DFT results

Q: What does MS2 give for BaSrMgS<sub>2</sub>Br<sub>2</sub> (Cmcm, no. 63)?
A: The computed VBM–CBM gap is 2.97 eV.

Q: What does LDA give for tin on the aluminum site (Sn<sub>Al</sub>) (next to 12 Al) in intermetallic NiAl<sub>7</sub> (Fm-3m, no. 225) (1 in 28) (remark: doubtful: it includes the strain energy of another functional's geometry)?
A: The substitution energy E<sub>sub</sub> is 1.28 eV.

Task: estimate the HSE06 result for intermetallic RhRu<sub>6</sub> (C2/m, no. 12).
Answer: atomic volume 13.3 A^3/atom

Task: estimate the HSE06 result for La<sub>6</sub>NSe<sub>3</sub>S<sub>2</sub> (C2/m, no. 12) (remark: doubtful: it includes the strain energy of another functional's geometry).
Answer: E<sub>f</sub> -2.11 eV per atom

Task: estimate the PBEsol result for the (100) face of calcium nickel phosphide CaNi<sub>2</sub>P<sub>4</sub> (Fddd, no. 70) (5.1 Å film).
Answer: γ<sub>surf</sub> 0.93 J m⁻²

Q: What does r2SCAN give for sulfur on the boron site (S<sub>B</sub>) (site 2 of 2) in β-molybdenum diboride (1 in 16)?
A: The substitution energy E<sub>sub</sub> is 6.03 eV.

Task: estimate the MACE-MPA-0 (machine-learned potential) result for intermetallic Mn<sub>2</sub>Fe<sub>2</sub>Ni<sub>3</sub> (R3m, no. 160).
Answer: E<sub>f</sub> 0.04 eV per atom

Task: estimate the MACE-MPA-0 (machine-learned potential) result for TaNb2Mo8 (C2/m).
Answer: highest Γ-point phonon frequency of the simulation cell 255.0 cm^-1

Q: What does HSEsol give for the (001) face of tin fluoride SnF<sub>3</sub> (Fm-3m, no. 225) (4.3 Å film)?
A: The computed E<sub>g</sub>^dir is 4.694 eV.

Task: estimate the r2SCAN+D3(BJ)-ATM result for the (110) face of intermetallic MgSc<sub>4</sub>Ag<sub>5</sub> (P4/mmm, no. 123) (9.4 Å film).
Answer: γ<sub>surf</sub> 1.32 J m⁻²

Q: What does LDA give for the (110) face of intermetallic Ti<sub>5</sub>RuFe<sub>4</sub> (P4/mmm, no. 123) (8.3 Å film) (remark: doubtful: it includes the strain energy of another functional's geometry)?
A: The γ<sub>surf</sub> is 3.08 J m⁻².

Task: estimate the r2SCANh result for a neutral missing gallium atom (V<sub>Ga</sub>) (site 3 of 5) in InGa<sub>5</sub>P<sub>4</sub>As<sub>2</sub> (Cm, no. 8) (36-atom cell) (remark: doubtful: the moment doesn't fit the electron count, so bands are partly filled on this k-mesh).
Answer: computed largest energy gap near the Fermi level 1.104 eV, computed energy gap between occupied and unoccupied states 0.000 eV, net spin magnetization integrated over the cell 1.5 μB and largest atomic spin magnetic moment 0.366 μB

Task: estimate the PBEsol result for the (001) face of intermetallic Au<sub>5</sub>Ag<sub>2</sub> (C2/c, no. 15) (7.5 Å film).
Answer: work function Φ 4.81 eV

Q: What does HSE06 give for bismuth on the antimony site (Bi<sub>Sb</sub>) in anti-Th3P4-type Y<sub>4</sub>Sb<sub>3</sub> (1 in 12) (remark: doubtful: it includes the strain energy of another functional's geometry)?
A: The substitution energy E<sub>sub</sub> is 0.61 eV.

Task: estimate the mTASK result for InAl<sub>4</sub>AsP<sub>4</sub> (Imm2, no. 44).
Answer: orientationally averaged effective hole mass (harmonic average) 0.435 m₀

Task: estimate the HSE03 result for a neutral Ga vacancy (5-fold site) in CaZnGa3 (I-4m2) (25-atom cell).
Answer: N(E) within ~0.4 eV of E<sub>F</sub> 0.279 states/eV per atom

Task: estimate the SevenNet-0 (machine-learned potential) result for a neutral missing chromium atom (V<sub>Cr</sub>) in gold chromium gallium sulfide AuCr<sub>4</sub>GaS<sub>8</sub> (F-43m, no. 216) (28-atom cell, from the pure elements) (remark: not the ground state).
Answer: formation energy E<sub>f</sub> 2.83 eV

Q: What does r2SCAN+D3(BJ) give for the (10-10) face of alpha-uranic oxide (P-3m1, no. 164) (19.5 Å film)?
A: The electron affinity χ is 5.73 eV.

Task: estimate the vdW-DF result for rhenium on the antimony site (Re<sub>Sb</sub>) (5-fold site) in stibnite diantimony trisulfide (1 in 16) (remark: doubtful: it includes the strain energy of another functional's geometry).
Answer: substitution energy E<sub>sub</sub> 1.60 eV

Task: estimate the v2-sregTM result for the (100) face of palladium copper germanide Pd<sub>6</sub>Cu<sub>2</sub>Ge (C2/m, no. 12) (8.0 Å film).
Answer: work function Φ 4.65 eV

Q: What does HSE03 give for the (010) face of CuPS (Pnma, no. 62) (7.1 Å film) (remark: doubtful: this k-mesh is coarse for a metal)?
A: The electron affinity χ is 5.34 eV.

Q: What does HSE06 give for lead on the manganese site (Pb<sub>Mn</sub>) in rock-salt manganese mononitride (Fm-3m, no. 225) (1 in 16) (remark: not the ground state)?
A: The substitution energy E<sub>sub</sub> is 4.09 eV.

Task: estimate the HSEsol+SOC result for the (11-20) face of cesium platinum fluoride CsPtF<sub>6</sub> (R-3m, no. 166) (4.0 Å film) (remark: doubtful: it includes the strain energy of another functional's geometry).
Answer: γ<sub>surf</sub> 0.08 J m⁻²

Task: estimate the r2SCAN+rVV10 result for BaCo2Si2 (I4/mmm).
Answer: N(E) within ~0.4 eV of E<sub>F</sub> 0.404 states/eV per atom